## gallium monoarsenide (No. 216), perfect screw dislocation, slip vector 1/2⟨110⟩, dislocation line ∥ ⟨110⟩, minimum-energy core of those found, 20 Å between the two cores of the dipole
dielectric-dependent r2SCAN hybrid on r2SCAN geometries results
remark: the same calculation in HSE06 missed its lab check
topmost filled level measured from the top of the bulk valence band, at a bulk gap of 1.37 eV: 0.13 eV
lowest unoccupied level relative to the bulk VBM (bulk band gap 1.37 eV): 1.21 eV